Hf2PtCu3 (P4mm) / r2SCAN / field gradient Vzz (Pt) -16.8 ×10²¹ V/m² / field gradient's asymmetry (Pt) 0.00